Simulation summary

compound, space group, method, result
Ba2ZrMnO6, P4/mmm, DFT-PBE, maximum site-projected spin moment 2.817 μB
bcc gold, -, DFT (LDA), average Fermi velocity 14.02 10⁵ m/s